DFT results

Q: What does r2SCAN with HSE06 band edges give for HfGe2 on 6H-SiC(0001) (remark: this method failed its lab check)?
A: The Schottky barrier to the conduction band is 0.71 eV and the Schottky barrier to the valence band is 2.20 eV.

Q: What does r2SCAN+rVV10 with HSE06 band edges give for an Al₃Sc(111)/ZnF₂(110) stack?
A: The Schottky barrier to the conduction band is 0.99 eV.

Task: estimate the r2SCAN with HSE06 band edges result for TaN in contact with BAs(001) (remark: this method failed a lab check: a barrier's change between two contacts on one III–V crystal; this method failed a lab check: a barrier's change between two nitrides or other such compounds on Si or Ge).
Answer: Schottky barrier to the conduction band 1.24 eV and Schottky barrier to the valence band 0.53 eV

Task: estimate the r2SCAN with HSE06 band edges result for AuZn in contact with 4H-SiC(0001) (remark: this method failed its lab check).
Answer: Schottky barrier to the conduction band 1.57 eV and Schottky barrier to the valence band 1.56 eV

Q: What does r2SCAN with hybrid band edges give for the interface between a-Al₀.₆Ta₀.₄O₁.₃₈N₀.₃₅ and GaN (remark: a learned potential made the glass; this method failed a lab check: barrier for electrons)?
A: The conduction band offset of Al₀.₆Ta₀.₄O₁.₃₈N₀.₃₅ with respect to GaN is 1.46 eV.

Q: What does r2SCAN+rVV10 with HSE06 band edges give for a NbAs(001) (I4₁md)/InGaAs₂(100) (P-4m2) [zincblende (110)] Schottky contact (remark: this method failed a lab check: a barrier's change between two metals on one substrate)?
A: The Schottky barrier to the conduction band is 0.20 eV and the Schottky barrier to the valence band is 0.36 eV.

Q: What does r2SCAN with HSE06 band edges give for YGe on α-Ga2O3(0001) (remark: this method failed its lab check)?
A: The Schottky barrier to the conduction band is 0.05 eV and the Schottky barrier to the valence band is 4.57 eV.

Task: estimate the r2SCAN with HSE06 band edges result for Ta₃Au in contact with H-terminated diamond(110) (remark: this method failed its lab check).
Answer: Schottky barrier to the conduction band 4.86 eV and Schottky barrier to the valence band 0.44 eV

Task: estimate the r2SCAN+rVV10 with HSE06 band edges result for Pm-3m ScPd3(110) on Fdd2 Sr3As4(010) (remark: this method failed a lab check: a barrier's change between two metals on one substrate).
Answer: Schottky barrier to the conduction band 0.46 eV and Schottky barrier to the valence band 0.67 eV

Q: What does r2SCAN+rVV10 with HSE06 band edges give for a NiSi(001) (Pnma)/AgCu₂PS₄(110) (Pmn2₁) Schottky contact (remark: this method failed a lab check: a barrier's change between two metals on one substrate)?
A: The Schottky barrier to the conduction band is 1.20 eV and the Schottky barrier to the valence band is 1.30 eV.

Task: estimate the r2SCAN with HSE06 band edges result for Hf₂Ga₃ in contact with In₂AsP(110) (remark: this method failed its lab check).
Answer: Schottky barrier to the conduction band -0.05 eV and Schottky barrier to the valence band 0.81 eV

Q: What does DFT-HSE06 give for F as an interstitial at the interface of NiSi2(111) on Si(111), type B (1.95×10¹⁴ per cm²) (remark: another sort of site lies lower; an idealized interface; the same calculation in r2SCAN failed its lab check)?
A: The Φ_Bn is 0.25 eV and the Φ_Bp is 0.90 eV.